Relaxed structures from a DFT study of these cases:
- tetrakis(dimethylamido)hafnium adsorbed on a full inhibitor layer of butanethiol (bound by BuSH → C4H9S* + H*; 4.4 per nm²) on bare NiSi(010), in the setting Pnma, whose b is the shortest axis
- the reaction Hf(NMe2)4 → C8H23HfN4* + H* (by C-H scission; Hf(NMe2)4 = tetrakis(dimethylamido)hafnium) at a full inhibitor layer of butanethiol (bound by BuSH → C4H9S* + H*; 4.4 per nm²) on bare NiSi(010), in the setting Pnma, whose b is the shortest axis
- the reaction [C4H9S]* + Hf(NMe2)4 → NMe2* + [C4H9S]Hf(NMe2)3 (Hf(NMe2)4 = tetrakis(dimethylamido)hafnium) at a full inhibitor layer of butanethiol (bound by BuSH → C4H9S* + H*; 4.4 per nm²) on bare NiSi(010), in the setting Pnma, whose b is the shortest axis
- the reaction Hf(NMe2)4 → Hf(NMe2)3* + NMe2* (Hf(NMe2)4 = tetrakis(dimethylamido)hafnium) at a full inhibitor layer of butanethiol (bound by BuSH → C4H9S* + H*; 4.4 per nm²) on bare NiSi(010), in the setting Pnma, whose b is the shortest axis
- tetrakis(dimethylamido)hafnium adsorbed on a full inhibitor layer of butanethiol (bound by BuSH → C4H9S* + H*; 4.4 per nm²), less one molecule per cell, on bare NiSi(010), in the setting Pnma, whose b is the shortest axis
- the reaction [C4H9S]* + Hf(NMe2)4 → NMe2* + [C4H9S]Hf(NMe2)3 (Hf(NMe2)4 = tetrakis(dimethylamido)hafnium) at a full inhibitor layer of butanethiol (bound by BuSH → C4H9S* + H*; 4.4 per nm²), less one molecule per cell, on bare NiSi(010), in the setting Pnma, whose b is the shortest axis
- the reaction Hf(NMe2)4 → C8H23HfN4* + H* (by C-H scission; Hf(NMe2)4 = tetrakis(dimethylamido)hafnium) at a full inhibitor layer of butanethiol (bound by BuSH → C4H9S* + H*; 4.4 per nm²), less one molecule per cell, on bare NiSi(010), in the setting Pnma, whose b is the shortest axis
- the reaction Hf(NMe2)4 → Hf(NMe2)3* + NMe2* (Hf(NMe2)4 = tetrakis(dimethylamido)hafnium) at a full inhibitor layer of butanethiol (bound by BuSH → C4H9S* + H*; 4.4 per nm²), less one molecule per cell, on bare NiSi(010), in the setting Pnma, whose b is the shortest axis

They can include metastable forms and reference structures, such as a clean host or a free molecule. Learned potentials proposed many of the starting structures, and made any amorphous part.

A slab (C28H74HfN4Ni40S5Si40, net moment 0.9 μB), relaxed in r2SCAN+rVV10 with the first 32 atoms held:
192
Lattice="10.1792 0 0 0 11.0949 0 0 0 32.5" pbc="T T F"
Si 4.181 0.468 6
Si 9.271 0.468 6
Si 1.636 2.305 6
Si 6.726 2.305 6
Ni 5.048 3.819 6
Ni 10.138 3.819 6
Ni 2.503 4.502 6
Ni 7.593 4.502 6
Si 4.181 6.016 6
Si 9.271 6.016 6
Si 1.636 7.853 6
Si 6.726 7.853 6
Ni 5.048 9.367 6
Ni 10.138 9.367 6
Ni 2.503 10.049 6
Ni 7.593 10.049 6
Ni 2.586 1.045 7.674
Ni 7.676 1.045 7.674
Ni 0.041 1.728 7.674
Ni 5.131 1.728 7.674
Si 3.453 3.242 7.674
Si 8.543 3.242 7.674
Si 0.908 5.079 7.674
Si 5.998 5.079 7.674
Ni 2.586 6.593 7.674
Ni 7.676 6.593 7.674
Ni 0.041 7.276 7.674
Ni 5.131 7.276 7.674
Si 3.453 8.79 7.674
Si 8.543 8.79 7.674
Si 0.908 10.626 7.674
Si 5.998 10.626 7.674
Si 4.184 0.469 9.327
Si 9.285 0.469 9.325
Si 1.643 2.32 9.334
Si 6.696 2.342 9.31
Si 4.188 6.018 9.338
Si 9.264 6.011 9.326
Si 1.633 7.862 9.319
Si 6.724 7.86 9.32
Ni 5.026 9.361 9.334
Ni 10.12 9.365 9.333
Ni 2.503 10.049 9.343
Ni 5.017 3.827 9.383
Ni 10.131 3.824 9.359
Ni 2.502 4.495 9.397
Ni 7.579 4.511 9.364
Ni 7.582 10.035 9.355
Ni 7.646 1.029 10.894
Ni 2.611 1.051 10.993
Si 0.872 5.139 11.034
Ni 2.597 6.599 10.98
Ni 7.67 6.6 11.007
Ni 0.031 7.283 10.996
Ni 5.159 7.303 11.018
Si 3.427 8.763 11.035
Si 8.543 8.761 11.034
Si 5.933 10.607 11.003
Si 0.935 10.657 10.953
Ni 0.066 1.749 11.066
Ni 5.102 1.669 11.082
Si 3.47 3.228 11.119
Si 8.572 3.246 11.057
Si 5.993 5.121 11.052
Si 9.202 0.404 12.481
Si 6.729 2.357 12.48
Ni 7.506 10.048 12.501
Si 1.636 2.357 12.633
Ni 10.138 3.889 12.65
Ni 7.541 4.425 12.642
Ni 2.436 4.522 12.605
Si 4.102 5.984 12.63
Si 1.556 7.851 12.595
Ni 10.106 9.435 12.551
Ni 2.399 10.008 12.563
Ni 5.061 3.899 12.694
Si 9.168 5.995 12.665
Si 6.8 7.914 12.673
Ni 5.012 9.334 12.694
Si 4.067 0.404 12.764
H 5.182 10.443 13.699
H 1.558 7.248 13.946
H 4.105 1.191 14.04
H 1.849 1.73 13.953
H 9.308 6.703 13.974
H 7.054 7.295 14.002
S 7.669 0.644 14.069
S 4.271 7.673 14.137
S 1.161 4.677 14.44
S 1.063 10.319 14.358
S 6.253 4.631 14.498
H 8.646 9.259 15.29
H 2.592 2.957 15.405
H 2.514 8.781 15.506
H 0.345 1.99 15.622
H 5.521 2.608 15.596
H 7.288 2.748 15.605
H 6.95 9.428 15.694
H 4.407 10.206 15.738
C 8.072 0.158 15.824
C 6.359 3.293 15.755
C 1.768 3.57 15.774
H 5.811 6.83 15.787
C 4.833 7.311 15.831
C 1.607 9.31 15.799
H 9.08 0.521 16.035
H 2.64 0.82 16.013
H 9.147 3.997 16.002
H 0.837 8.563 16.009
C 7.956 9.751 15.985
H 3.913 5.429 16.224
H 4.935 8.294 16.291
H 7.352 0.692 16.449
C 0.659 2.724 16.371
H 2.806 6.773 16.382
H 2.172 4.257 16.52
H 5.032 0.49 16.621
C 3.833 6.456 16.593
C 4.317 10.761 16.674
C 2.903 0.188 16.865
C 9.635 3.52 16.859
H 8.936 7.325 16.869
C 1.838 10.199 17.019
C 6.313 3.904 17.144
H 1.082 2.163 17.214
H 5.46 4.578 17.211
H 8.909 2.821 17.287
H 7.203 4.524 17.29
H 7.242 7.393 17.336
H 0.891 10.676 17.293
H 0.415 5.372 17.441
C 8.255 9.311 17.415
H 4.619 10.108 17.501
C 8.232 7.795 17.562
H 9.239 9.691 17.718
H 2.872 0.833 17.752
C 9.99 4.58 17.891
H 2.107 9.539 17.858
H 6.92 2.058 18.088
C 4.1 6.525 18.097
H 7.532 9.77 18.102
H 5.211 2.408 18.231
C 6.205 2.87 18.262
H 9.097 5.056 18.302
H 5.176 6.423 18.282
H 3.829 7.526 18.454
H 9.94 1.043 18.614
H 3.615 4.463 18.57
H 8.496 7.495 18.578
H 0.379 4.152 18.724
H 2.266 5.578 18.75
C 3.341 5.473 18.89
H 5.725 8.798 19.169
H 0.468 6.941 19.319
H 8.339 1.008 19.36
C 9.406 1.095 19.573
C 6.459 3.486 19.632
H 7.486 3.853 19.703
H 5.792 4.334 19.808
H 1.087 8.537 19.752
H 5.854 0.136 19.896
H 1.685 11.094 19.876
H 9.589 2.095 19.994
H 3.548 5.551 19.96
H 6.572 7.596 20.145
C 0.686 7.608 20.164
C 6.033 8.544 20.194
H 6.305 2.767 20.439
N 9.828 0.047 20.471
H 8.82 5.948 20.712
C 1.066 0.108 20.779
H 1.474 7.13 20.764
H 5.114 8.388 20.779
N 6.862 9.576 20.766
C 6.168 10.844 20.879
N 9.678 7.869 20.95
H 6.816 0.509 21.336
H 1.337 1.06 21.258
Hf 8.798 9.647 21.342
C 9.115 6.654 21.504
H 1.351 10.399 21.471
H 5.27 10.765 21.51
H 8.218 6.871 22.095
H 9.825 6.134 22.163
N 8.765 10.006 23.418
H 10.169 0.48 23.502
H 7.256 8.562 23.659
C 9.536 10.909 24.072
C 7.924 9.176 24.268
H 8.524 8.51 24.9
H 7.299 9.794 24.923
H 9.506 10.982 25.153

A slab (C24H64HfN4Ni40S4Si40), relaxed in r2SCAN+rVV10 with the first 32 atoms held:
177
Lattice="10.1792 0 0 0 11.0949 0 0 0 32.5" pbc="T T F"
Si 4.181 0.468 6
Si 9.271 0.468 6
Si 1.636 2.305 6
Si 6.726 2.305 6
Ni 5.048 3.819 6
Ni 10.138 3.819 6
Ni 2.503 4.502 6
Ni 7.593 4.502 6
Si 4.181 6.016 6
Si 9.271 6.016 6
Si 1.636 7.853 6
Si 6.726 7.853 6
Ni 5.048 9.367 6
Ni 10.138 9.367 6
Ni 2.503 10.049 6
Ni 7.593 10.049 6
Ni 2.586 1.045 7.674
Ni 7.676 1.045 7.674
Ni 0.041 1.728 7.674
Ni 5.131 1.728 7.674
Si 3.453 3.242 7.674
Si 8.543 3.242 7.674
Si 0.908 5.079 7.674
Si 5.998 5.079 7.674
Ni 2.586 6.593 7.674
Ni 7.676 6.593 7.674
Ni 0.041 7.276 7.674
Ni 5.131 7.276 7.674
Si 3.453 8.79 7.674
Si 8.543 8.79 7.674
Si 0.908 10.626 7.674
Si 5.998 10.626 7.674
Si 4.195 0.439 9.312
Si 9.277 0.459 9.331
Si 1.642 2.332 9.294
Si 6.692 2.345 9.299
Si 4.179 6.017 9.318
Si 9.26 6.033 9.345
Si 1.63 7.854 9.334
Si 6.738 7.872 9.316
Ni 5.031 9.351 9.334
Ni 10.118 9.362 9.347
Ni 2.5 10.03 9.336
Ni 5.017 3.831 9.402
Ni 10.132 3.838 9.358
Ni 2.488 4.511 9.363
Ni 7.585 4.512 9.395
Ni 7.577 10.043 9.369
Ni 2.608 1.025 10.931
Ni 7.61 1.055 10.903
Ni 5.106 1.663 11.034
Ni 0.119 1.762 10.996
Si 3.411 3.188 11.032
Si 8.565 3.181 11.034
Si 0.893 5.152 11.03
Si 5.98 5.165 11.031
Ni 2.61 6.607 10.999
Ni 7.666 6.649 11.017
Ni 0.023 7.303 11.036
Ni 5.156 7.288 10.97
Si 0.976 10.622 10.976
Si 5.955 10.563 11.037
Si 3.438 8.775 11.072
Si 8.537 8.832 11.106
Si 9.255 0.395 12.336
Ni 5.001 3.826 12.481
Ni 7.514 4.435 12.464
Si 4.141 0.32 12.573
Si 1.685 2.304 12.625
Si 6.684 2.322 12.633
Ni 10.147 3.823 12.592
Ni 2.444 4.47 12.594
Si 4.124 5.942 12.622
Si 9.177 5.934 12.61
Si 1.578 7.857 12.627
Ni 10.134 9.455 12.607
Ni 7.487 10.187 12.633
Si 6.815 8.008 12.66
Ni 4.972 9.282 12.706
Ni 2.434 10.015 12.676
H 1.938 1.685 13.947
H 9.278 6.55 13.958
H 1.676 7.222 13.96
H 7.255 7.478 13.974
S 7.313 0.846 14.192
S 4.401 7.421 14.287
S 1.121 4.642 14.399
S 1.03 10.283 14.43
H 6.265 5.967 14.844
H 9.79 7.856 15.221
H 5.43 10.027 15.236
H 5.259 1.433 15.291
H 10.113 2.093 15.282
C 5.481 6.457 15.426
H 2.341 2.848 15.512
H 4.149 4.778 15.465
C 6.154 0.901 15.634
H 2.041 8.403 15.584
C 1.491 3.482 15.772
C 1.235 9.1 15.819
H 5.95 7.188 16.09
C 10.129 8.359 16.133
C 5.82 10.592 16.092
C 0.284 2.65 16.159
C 4.664 5.426 16.185
H 6.64 1.488 16.418
H 9.341 9.073 16.399
H 6.734 10.077 16.415
H 9.64 3.313 16.453
H 6.323 4.093 16.47
H 8.8 5.953 16.489
H 1.799 4.135 16.595
H 1.558 9.72 16.662
H 9.195 0.295 16.761
H 3.883 5.923 16.774
H 3.999 8.616 16.82
H 3.894 0.034 16.871
H 1.422 1.02 16.948
H 0.957 6.665 16.984
C 5.557 4.578 17.088
H 4.257 2.841 17.188
C 0.117 7.323 17.239
C 4.789 10.594 17.214
C 0.601 1.667 17.279
C 9.032 6.49 17.414
C 9.573 0.815 17.646
H 8.174 7.129 17.648
C 4.407 9.19 17.656
H 6.096 5.231 17.784
C 4.771 3.529 17.864
H 8.762 1.433 18.043
H 5.273 8.649 18.049
H 5.18 0.061 18.07
H 0.967 2.207 18.161
H 9.132 5.755 18.217
H 0.38 7.82 18.181
H 9.817 0.065 18.402
H 3.649 9.212 18.443
H 5.425 2.936 18.508
H 4.014 3.995 18.5
H 7.41 10.117 18.702
H 3.71 6.429 18.996
H 1.951 11.064 19.231
H 3.57 0.61 19.533
H 7.243 8.579 19.568
C 7.366 9.657 19.702
H 6.447 1.094 19.789
H 2.55 7.46 19.845
C 2.656 0.266 20.023
C 3.377 6.761 19.992
H 5.997 6.087 20.093
H 8.346 9.828 20.176
H 2.208 1.128 20.543
H 2.986 5.875 20.515
N 6.287 10.195 20.495
C 6.431 0.521 20.73
N 4.446 7.389 20.729
N 2.929 10.27 20.929
C 5.533 6.474 21.013
H 0.948 9.524 20.951
H 7.358 0.761 21.275
H 5.592 0.905 21.325
Hf 4.675 9.304 21.353
H 5.195 5.608 21.602
H 6.318 6.973 21.593
C 1.736 9.864 21.643
H 1.314 10.683 22.244
H 1.949 9.033 22.324
N 4.965 9.179 23.375
H 6.42 10.69 23.502
H 3.604 7.598 23.617
C 5.864 10.007 24.149
C 4.244 8.251 24.218
H 6.602 9.401 24.698
H 4.93 7.603 24.786
H 5.327 10.613 24.894
H 3.605 8.767 24.952

A slab (C24H64HfN4Ni40S4Si40), relaxed in r2SCAN+rVV10 with the first 32 atoms held:
177
Lattice="10.1792 0 0 0 11.0949 0 0 0 32.5" pbc="T T F"
Si 4.181 0.468 6
Si 9.271 0.468 6
Si 1.636 2.305 6
Si 6.726 2.305 6
Ni 5.048 3.819 6
Ni 10.138 3.819 6
Ni 2.503 4.502 6
Ni 7.593 4.502 6
Si 4.181 6.016 6
Si 9.271 6.016 6
Si 1.636 7.853 6
Si 6.726 7.853 6
Ni 5.048 9.367 6
Ni 10.138 9.367 6
Ni 2.503 10.049 6
Ni 7.593 10.049 6
Ni 2.586 1.045 7.674
Ni 7.676 1.045 7.674
Ni 0.041 1.728 7.674
Ni 5.131 1.728 7.674
Si 3.453 3.242 7.674
Si 8.543 3.242 7.674
Si 0.908 5.079 7.674
Si 5.998 5.079 7.674
Ni 2.586 6.593 7.674
Ni 7.676 6.593 7.674
Ni 0.041 7.276 7.674
Ni 5.131 7.276 7.674
Si 3.453 8.79 7.674
Si 8.543 8.79 7.674
Si 0.908 10.626 7.674
Si 5.998 10.626 7.674
Si 4.195 0.438 9.312
Si 9.276 0.458 9.331
Si 1.642 2.333 9.293
Si 6.692 2.344 9.3
Si 4.179 6.018 9.319
Si 9.259 6.034 9.346
Si 1.63 7.853 9.335
Si 6.738 7.871 9.318
Ni 5.031 9.351 9.335
Ni 10.117 9.361 9.348
Ni 2.499 10.029 9.336
Ni 5.017 3.831 9.403
Ni 10.132 3.839 9.359
Ni 2.488 4.511 9.364
Ni 7.584 4.512 9.396
Ni 7.576 10.043 9.369
Ni 2.609 1.022 10.929
Ni 7.609 1.054 10.903
Ni 5.106 1.659 11.037
Ni 0.119 1.762 10.994
Si 3.412 3.185 11.032
Si 8.563 3.18 11.036
Si 0.893 5.154 11.032
Si 5.981 5.165 11.033
Ni 2.611 6.608 11.001
Ni 7.665 6.65 11.02
Ni 0.021 7.304 11.038
Ni 5.155 7.289 10.973
Si 0.975 10.62 10.977
Si 5.954 10.56 11.041
Si 3.437 8.777 11.074
Si 8.535 8.834 11.109
Si 9.254 0.396 12.335
Ni 5.003 3.825 12.479
Ni 7.514 4.434 12.466
Si 4.138 0.319 12.576
Si 1.684 2.302 12.622
Si 6.685 2.32 12.633
Ni 10.147 3.823 12.591
Ni 2.447 4.468 12.594
Si 4.126 5.941 12.624
Si 9.177 5.934 12.613
Si 1.576 7.857 12.628
Ni 10.131 9.456 12.609
Ni 7.485 10.191 12.639
Si 6.816 8.01 12.665
Ni 4.969 9.279 12.714
Ni 2.43 10.015 12.681
H 1.935 1.681 13.944
H 9.282 6.548 13.961
H 1.673 7.222 13.961
H 7.254 7.472 13.977
S 7.305 0.851 14.202
S 4.399 7.424 14.29
S 1.124 4.637 14.398
S 1.025 10.279 14.436
H 6.257 5.968 14.856
H 9.735 7.898 15.232
H 5.455 10.016 15.25
H 5.227 1.423 15.26
H 10.082 2.103 15.277
C 5.476 6.466 15.437
H 2.32 2.823 15.507
H 4.126 4.803 15.486
C 6.124 0.913 15.626
H 2.02 8.385 15.577
C 1.48 3.47 15.767
C 1.225 9.091 15.821
H 5.95 7.199 16.096
C 10.113 8.365 16.147
C 5.805 10.608 16.106
C 0.258 2.658 16.153
C 4.655 5.443 16.203
H 6.59 1.522 16.405
H 9.623 3.335 16.442
H 6.31 4.1 16.474
H 8.712 5.999 16.501
H 9.348 9.085 16.463
H 6.719 10.119 16.468
H 1.797 4.117 16.591
H 1.563 9.705 16.663
H 3.845 0.025 16.81
H 9.125 0.329 16.782
H 3.887 5.947 16.801
H 3.998 8.61 16.792
H 1.364 1.009 16.944
H 0.919 6.613 16.892
C 5.543 4.578 17.096
H 4.25 2.834 17.155
C 0.117 7.289 17.212
C 4.737 10.606 17.193
C 0.559 1.676 17.277
C 9.015 6.493 17.43
C 4.366 9.199 17.636
C 9.517 0.852 17.659
H 8.196 7.149 17.74
C 4.748 3.517 17.848
H 6.081 5.216 17.807
H 5.085 0.089 18.056
H 8.72 1.49 18.052
H 5.228 8.679 18.064
H 0.943 2.213 18.153
H 9.137 5.724 18.197
H 0.445 7.746 18.155
H 9.75 0.106 18.423
H 3.581 9.219 18.395
H 5.394 2.921 18.498
H 3.976 3.972 18.474
H 7.403 10.065 18.711
H 2 10.998 18.999
H 4.304 6.228 19.166
H 3.395 0.786 19.634
H 2.991 7.318 19.628
H 7.147 8.551 19.601
C 7.316 9.624 19.717
H 6.508 1.106 19.754
C 2.502 0.227 19.925
C 3.774 6.667 20.025
H 8.293 9.764 20.209
H 1.092 9.082 20.34
H 1.817 0.921 20.434
N 6.246 10.225 20.476
H 3.284 5.839 20.561
C 6.462 0.544 20.7
H 6.302 6.06 20.686
N 2.847 10.199 20.762
N 4.677 7.402 20.882
H 7.403 0.736 21.24
C 1.676 9.463 21.194
H 5.65 0.975 21.298
Hf 4.614 9.383 21.346
C 5.684 6.539 21.462
H 1.96 8.592 21.801
H 1.001 10.081 21.806
H 5.241 5.736 22.069
H 6.358 7.107 22.112
H 6.958 9.386 23.243
N 4.876 9.644 23.357
H 2.863 10.006 23.836
C 6.173 9.538 23.99
C 3.835 9.911 24.325
H 6.426 10.452 24.55
H 6.22 8.7 24.703
H 4.021 10.849 24.872
H 3.756 9.11 25.076

A slab (C24H64HfN4Ni40S4Si40), relaxed in r2SCAN+rVV10 with the first 32 atoms held:
177
Lattice="10.1792 0 0 0 11.0949 0 0 0 32.5" pbc="T T F"
Si 4.181 0.468 6
Si 9.271 0.468 6
Si 1.636 2.305 6
Si 6.726 2.305 6
Ni 5.048 3.819 6
Ni 10.138 3.819 6
Ni 2.503 4.502 6
Ni 7.593 4.502 6
Si 4.181 6.016 6
Si 9.271 6.016 6
Si 1.636 7.853 6
Si 6.726 7.853 6
Ni 5.048 9.367 6
Ni 10.138 9.367 6
Ni 2.503 10.049 6
Ni 7.593 10.049 6
Ni 2.586 1.045 7.674
Ni 7.676 1.045 7.674
Ni 0.041 1.728 7.674
Ni 5.131 1.728 7.674
Si 3.453 3.242 7.674
Si 8.543 3.242 7.674
Si 0.908 5.079 7.674
Si 5.998 5.079 7.674
Ni 2.586 6.593 7.674
Ni 7.676 6.593 7.674
Ni 0.041 7.276 7.674
Ni 5.131 7.276 7.674
Si 3.453 8.79 7.674
Si 8.543 8.79 7.674
Si 0.908 10.626 7.674
Si 5.998 10.626 7.674
Si 4.161 0.478 9.315
Si 9.284 0.466 9.35
Si 1.615 2.327 9.319
Si 6.713 2.343 9.297
Ni 5.019 3.827 9.33
Ni 10.13 3.828 9.348
Si 6.701 7.831 9.345
Si 1.637 7.858 9.326
Ni 5.018 9.349 9.337
Ni 2.496 4.514 9.373
Ni 7.589 4.502 9.387
Si 4.189 6.04 9.354
Si 9.268 6.037 9.352
Ni 10.131 9.359 9.359
Ni 2.497 10.039 9.35
Ni 7.588 10.025 9.403
Ni 2.58 1.067 10.945
Ni 7.641 1.059 10.929
Si 5.923 10.691 10.916
Ni 5.131 1.743 11.003
Si 3.446 3.233 11.046
Si 8.599 3.196 11.021
Si 0.883 5.13 11.012
Si 5.949 5.058 11.026
Ni 2.598 6.622 10.995
Ni 7.654 6.574 11.013
Si 8.562 8.693 11.047
Si 0.936 10.636 10.993
Ni 0.068 1.702 11.121
Ni 0.093 7.277 11.076
Ni 5.115 7.266 11.133
Si 3.435 8.813 11.095
Ni 7.567 4.472 12.425
Ni 7.45 10.024 12.392
Si 9.116 0.402 12.559
Si 4.156 0.481 12.615
Si 1.67 2.346 12.647
Si 6.81 2.372 12.628
Ni 10.128 3.879 12.635
Ni 2.428 4.503 12.564
Si 4.186 5.861 12.607
Si 6.725 7.881 12.648
Si 1.668 7.958 12.647
Ni 10.092 9.421 12.606
Ni 5.051 9.477 12.587
Ni 2.453 10.141 12.632
Ni 5.02 3.706 12.688
Si 9.173 6.009 12.665
H 6.216 10.057 13.506
H 2.023 1.853 14.004
H 9.231 6.69 13.994
H 2.011 7.404 13.989
H 6.93 7.383 14.042
S 7.844 1.161 14.3
S 0.964 10.475 14.313
S 1.119 4.753 14.386
S 4.686 4.87 14.586
H 5.051 7.833 14.91
H 7.077 4.919 15.081
H 9.635 2.246 15.442
H 8.831 9.123 15.383
H 0.597 7.603 15.543
H 8.137 3.169 15.596
C 6.174 5.214 15.626
C 8.569 2.168 15.659
C 5.086 8.523 15.748
H 2.444 9.18 15.653
H 5.737 9.39 15.678
H 3.813 0.085 15.847
H 1.347 2.789 15.831
H 6.223 6.292 15.773
C 1.437 9.555 15.829
C 1.645 3.839 15.886
H 2.736 3.878 15.917
H 3 6.964 15.919
H 5.032 1.343 16.027
H 8.59 6.753 16.233
C 0.503 8.439 16.244
H 3.333 1.695 16.387
C 9.216 8.808 16.36
C 4.115 0.931 16.473
H 1.483 10.331 16.603
N 4.352 8.33 16.823
H 8.742 0.467 16.936
H 6.429 3.493 16.911
C 3.524 7.124 16.867
C 8.434 7.621 16.88
H 7.363 7.819 16.917
C 8.286 1.461 16.975
C 5.994 4.494 16.966
H 1.175 5.613 17.005
H 9.097 9.661 17.038
H 7.207 1.291 17.076
H 4.924 4.328 17.144
H 10.139 4.37 17.117
C 1.043 4.53 17.101
H 4.139 6.246 17.067
H 0.841 8.068 17.221
H 2.783 7.213 17.663
N 4.321 0.529 17.86
H 8.762 7.347 17.889
H 9.895 2.313 18.1
H 7.657 5.342 18.051
H 6.202 6.301 18.102
C 8.811 2.204 18.194
H 8.405 3.221 18.206
C 6.57 5.27 18.15
H 5.662 2.076 18.371
H 1.693 2.967 18.444
C 1.671 4.064 18.411
H 2.721 4.381 18.429
Hf 4.072 9.725 18.432
H 6.878 9.475 18.492
C 4.722 1.628 18.709
H 3.967 2.424 18.709
H 1.445 0.375 18.864
H 0.272 10.139 18.875
N 2.258 9.588 19.298
C 1.172 10.539 19.365
H 8.912 0.497 19.519
C 8.483 1.499 19.503
C 6.209 4.685 19.509
H 1.04 7.868 19.488
C 6.743 9.207 19.549
H 7.404 1.392 19.636
H 6.625 3.685 19.647
C 0.946 4.603 19.636
H 5.124 4.609 19.627
H 0.912 5.694 19.615
H 4.86 1.291 19.741
H 10.093 4.247 19.667
H 7.137 8.188 19.674
H 2.745 7.629 19.921
N 5.349 9.306 19.941
C 1.914 8.344 19.958
H 7.373 9.891 20.135
H 6.59 5.314 20.318
H 8.876 2.045 20.363
H 0.902 10.775 20.405
H 1.435 4.3 20.565
H 1.673 8.499 21.02
C 5.159 9.077 21.354
H 5.49 8.07 21.65
H 4.107 9.182 21.621
H 5.735 9.795 21.956

A slab (C24H64HfN4Ni40S4Si40), relaxed in r2SCAN+rVV10 with the first 32 atoms held:
177
Lattice="10.1792 0 0 0 11.0949 0 0 0 32.5" pbc="T T F"
Si 4.181 0.468 6
Si 9.271 0.468 6
Si 1.636 2.305 6
Si 6.726 2.305 6
Ni 5.048 3.819 6
Ni 10.138 3.819 6
Ni 2.503 4.502 6
Ni 7.593 4.502 6
Si 4.181 6.016 6
Si 9.271 6.016 6
Si 1.636 7.853 6
Si 6.726 7.853 6
Ni 5.048 9.367 6
Ni 10.138 9.367 6
Ni 2.503 10.049 6
Ni 7.593 10.049 6
Ni 2.586 1.045 7.674
Ni 7.676 1.045 7.674
Ni 0.041 1.728 7.674
Ni 5.131 1.728 7.674
Si 3.453 3.242 7.674
Si 8.543 3.242 7.674
Si 0.908 5.079 7.674
Si 5.998 5.079 7.674
Ni 2.586 6.593 7.674
Ni 7.676 6.593 7.674
Ni 0.041 7.276 7.674
Ni 5.131 7.276 7.674
Si 3.453 8.79 7.674
Si 8.543 8.79 7.674
Si 0.908 10.626 7.674
Si 5.998 10.626 7.674
Si 4.157 0.479 9.317
Si 9.293 0.463 9.349
Si 1.619 2.319 9.322
Si 6.708 2.345 9.296
Ni 5.015 3.826 9.338
Ni 10.13 3.827 9.344
Si 9.264 6.033 9.345
Si 6.704 7.84 9.342
Si 1.635 7.864 9.321
Ni 5.018 9.354 9.349
Ni 2.491 10.04 9.346
Ni 2.497 4.503 9.381
Ni 7.581 4.506 9.384
Si 4.189 6.037 9.353
Ni 10.13 9.361 9.36
Ni 7.597 10.032 9.404
Ni 7.648 1.073 10.93
Si 5.945 10.707 10.903
Ni 2.577 1.045 10.954
Ni 5.134 1.743 11.022
Si 8.588 3.199 11.011
Si 0.879 5.129 11.005
Si 5.936 5.076 11.034
Ni 2.588 6.617 10.984
Ni 7.656 6.586 11.004
Si 0.942 10.622 11.024
Ni 0.059 1.703 11.097
Si 3.458 3.222 11.064
Ni 0.08 7.28 11.065
Ni 5.114 7.273 11.129
Si 8.577 8.719 11.066
Si 3.414 8.812 11.1
Ni 7.556 4.479 12.41
Ni 7.47 10.058 12.397
Ni 5.077 9.465 12.525
Si 4.149 0.456 12.603
Si 9.117 0.45 12.589
Si 1.643 2.308 12.637
Si 6.794 2.384 12.631
Ni 10.128 3.861 12.607
Ni 2.415 4.472 12.555
Si 4.152 5.877 12.6
Si 9.18 5.985 12.639
Si 1.631 7.941 12.626
Si 6.741 7.901 12.634
Ni 5.022 3.756 12.718
Ni 10.09 9.482 12.666
Ni 2.457 10.092 12.703
H 6.215 10.058 13.493
H 1.948 7.31 13.941
H 1.88 1.732 13.986
H 9.273 6.603 13.993
H 6.999 7.421 14.015
S 7.836 1.319 14.353
S 1.119 4.679 14.393
S 1.027 10.248 14.541
S 4.621 5.027 14.632
H 3.752 8.483 14.712
H 9.106 3.239 15.103
H 9.072 8.282 15.083
H 6.966 5.446 15.226
H 4.307 10.173 15.244
H 2.639 3.15 15.492
H 1.326 8.047 15.525
C 3.983 9.176 15.52
H 6.883 9.306 15.484
C 8.317 2.63 15.556
H 7.421 3.253 15.632
C 5.998 5.685 15.675
H 5.901 6.773 15.686
C 1.688 3.6 15.767
C 0.784 8.943 15.825
H 0.964 2.797 15.922
C 9.497 8.602 16.041
H 8.92 10.639 15.982
H 3.695 0.926 16.115
H 5.427 1.32 16.074
H 3.547 6.826 16.168
C 7.184 9.516 16.513
C 8.68 9.761 16.583
C 4.502 1.428 16.66
H 4.249 2.493 16.675
H 9.433 7.731 16.711
H 1.233 9.345 16.741
H 9.65 1.502 16.827
H 2.667 5.153 16.832
N 3.929 8.812 16.765
H 6.619 10.403 16.832
C 8.702 2.045 16.908
C 1.833 4.473 17.003
H 6.151 4.066 17.088
H 0.942 5.107 17.112
C 5.846 5.116 17.08
C 3.474 7.457 17.058
H 6.884 8.667 17.133
H 7.956 1.298 17.207
H 4.786 5.101 17.359
H 2.432 7.471 17.381
H 8.991 9.991 17.612
H 9.573 3.839 17.719
H 7.691 5.907 17.876
H 4.08 7.031 17.86
N 4.641 0.903 18.016
C 8.79 3.123 17.982
H 7.862 3.691 17.97
C 6.625 5.906 18.129
H 6.31 6.955 18.09
H 3 3.129 18.217
C 2.064 3.691 18.287
H 6.396 2.003 18.435
H 1.276 2.944 18.392
Hf 4.14 10.116 18.478
H 0.46 11.026 18.721
C 5.42 1.77 18.875
H 1.835 1.007 19.026
H 4.906 2.726 19.048
H 0.77 8.586 19.073
H 7.026 10.313 19.051
N 2.272 10.068 19.225
C 1.352 0.084 19.345
C 9.017 2.582 19.388
H 2.887 5.332 19.443
H 9.963 2.048 19.469
C 2.087 4.587 19.517
C 6.412 5.38 19.544
H 6.71 4.334 19.636
H 1.143 5.13 19.62
H 2.35 7.987 19.596
H 8.227 1.883 19.675
C 1.659 8.832 19.673
H 5.357 5.443 19.827
H 7.389 8.762 19.81
H 5.59 1.305 19.851
N 5.353 9.35 19.912
C 6.772 9.668 19.896
H 9.032 3.389 20.125
H 6.989 5.952 20.274
H 1.01 0.209 20.383
H 2.248 4.018 20.436
H 1.343 8.903 20.724
H 7.071 10.19 20.817
H 3.93 8.394 21.133
C 4.999 8.608 21.106
H 5.539 7.654 21.162
H 5.247 9.178 22.014
